DFT results

Q: What does r²SCAN give for a (100) surface slab of PtTe₅ (about 10 Å thick, with selenium in place of the outermost tellurium)?
A: The calculated E_gap is 0.0 eV.